Simulation summary

crystal, system, functional, remark, result
a free-standing (001) film of 6 cation layers cut from tetragonal (P42/nmc) HfO2, "indexed on a 3.6 × 3.6 × 5.2 Å cell, with 1 × (O replaced by NH) on each face per 25 Å² cell", LDA on r2SCAN+rVV10 geometries, not checked against measurements; it may have no barrier to the lower form; only metastable, "surface formation energy (mean of both faces, relative to the crystal and free NH3 and H2O at 0 K) 2.31 J/m²; E − E_ref (ref.: bulk monoclinic P21/c with isolated NH₃ and H₂O at 0 K) 725.9 meV per cation; substitution energy relative to the clean slab, per O replaced by NH, with NH₃ as reactant and H₂O as by-product (negative if exothermic) 0.894 eV"
a free-standing (011) film of 8 cation layers cut from polar orthorhombic (Pca21) Hf0.5Zr0.5O2, "polar axis c, Hf and Zr in alternate planes, with 1 × (OH⁻ added on the positive face and H⁺ added on the negative face) per 37 Å² cell", one-shot HSE06 on r2SCAN+rVV10 orbitals and geometries, not checked against measurements, "surface formation energy (mean of both faces, relative to the crystal and free H2O at 0 K) 1.08 J/m²; energy measured from the monoclinic (P21/c) bulk and a reservoir of free H₂O at 0 K 382.4 meV per cation; relative energy of the parent bulk polymorph, referenced to bulk monoclinic P21/c 66.1 meV per cation"
"substrate-free ZrO₂ film with a thickness of 8 cation layers, cut parallel to the (110) plane of the polar Pca21 crystal", "polar axis along c, 5 H₂O adsorbed on each surface per 37 Å² cell", r2SCAN on r2SCAN+rVV10 geometries, the same calculation in r2SCAN+rVV10 missed its lab check, "surface formation energy (mean of both faces, relative to the crystal and free H2O at 0 K) -0.89 J/m²; E_ads per H₂O on the clean slab (negative if exothermic) -1.182 eV"